According to r2SCAN meta-GGA, KCdBe2F8 (C2/m, no. 12) has a nearest neighbours (Be–F) of 1.52 Å, a nearest neighbours (Cd–F) of 2.24 Å and a nearest neighbours (K–F) of 2.85 Å.
According to r2SCAN+rVV10, Sr3CaSb2 (Immm) has a nearest neighbours (Sr–Sb) of 3.34 Å and a nearest neighbours (Ca–Sb) of 3.39 Å.
According to r2SCAN meta-GGA, Sc2Co4Ga3 (C2/m, no. 12) has a volume of 13.9 Å³ per atom.
At the r2SCAN meta-GGA level, LaOSe (Cmce, no. 64) shows a shear modulus of 41.5 GPa, a Young's modulus of 107 GPa, a Poisson ratio of 0.30, a density of 6.16 g/cm³, a hydrostatic bulk modulus of 86.8 GPa and a universal anisotropy index of 0.50.
According to r2SCAN meta-GGA, LiCaCoH6 (F-43m, no. 216) has a highest NQR line (H) of 0.057 MHz.
At the r2SCAN+rVV10 level, C11H10CrO3 (P21/m, no. 11) shows a volume of 9.9 Å³ per atom.
At the r2SCAN meta-GGA level, Pd2PtGa8 (C2/m) shows a width of hyperbolic range of 0.00 eV and a mean interband ε2 from 800 to 2500 nm of 57.
At the r2SCAN meta-GGA level, Y2Rh2Si (C2/c) (remark: metallic, and in good metals electrons carry most of the heat) shows a bulk over shear modulus of 3.50, a longitudinal sound speed of 4.73 km/s, a transverse sound speed of 2.15 km/s, a mean sound speed of 2.43 km/s, a Debye temperature of 269 K and a minimum lattice thermal conductivity of 0.70 W/(m K).
According to r2SCAN meta-GGA, TaNiPt2 (Pmmn, no. 59) has a states at Fermi level with spin-orbit coupling of 0.49 per eV per atom and a cohesive energy with spin-orbit coupling of 6.29 eV/atom.
At the r2SCAN meta-GGA level, Hf2Co2Cu (Immm, no. 71) shows a states at the Fermi level of 0.67 per eV per atom.
According to r2SCAN meta-GGA, TlPd3O4 (Fm-3m, no. 225) has an electrons per atom (filled shells, Tl 6s) of 1.4, a band centre from the valence band top (filled shells, Tl 6s) of -4.69 eV, an electrons per atom (filled shells, Tl 6p) of 0.8, a band centre from the valence band top (filled shells, Tl 6p) of -2.97 eV, an electrons per atom (filled shells, Pd 4d) of 8.5 and a band centre from the valence band top (filled shells, Pd 4d) of -2.26 eV.
According to r2SCAN meta-GGA, Cu2ScInO4 (P-3m1) has an electron density of states mass of 0.55 m_e, an effective density of conduction states at 300 K of 1e+19 per cm³, a distance to the next conduction band of 2.36 eV, a hole mass of 2.7 m_e, a hole density of states mass of 13 m_e and an effective density of valence states at 300 K of 1.2e+21 per cm³.
At the r2SCAN meta-GGA level, Hf2CrAl (P4/mmm, no. 123) shows a reflectance (450 nm) of 58 %, a reflectance (550 nm) of 53 %, a reflectance (633 nm) of 52 % and a reflectance (650 nm) of 52 %.
According to r2SCAN meta-GGA, VMn2Ga5 (I4/mmm, no. 139) has a net moment of 0.55 μB per atom.
At the r2SCAN meta-GGA level, Hf2ZnGe (P21/m, no. 11) shows a colour CIELAB (L*) of 72, a colour CIELAB (a*) of -2, a colour CIELAB (b*) of 4 and a colour CIELAB (C*) of 4.
According to r2SCAN+rVV10, Pu3I3Cl5 (Amm2, no. 38) has a volume of 37.0 Å³ per atom.